r²SCAN+rVV10 with HSE06 band edges predicts that a Cl antisite on the O site in triclinic Au(SeO₃)Cl (P1̄, No. 2) (2i site at (0.34, 0.65, 0.05), in equilibrium with the host's decomposition products) (remark: further charges may be stable) has a defect formation energy with EF halfway between the VBM and CBM of 0.85 eV.